Calculated properties

We ran PBEsol on Cu4La5As4O4Cl2 (I4/mmm, tetragonal) (r2SCAN-optimized geometry) and found that its mean Fermi velocity is 4.96 ×10⁵ m/s.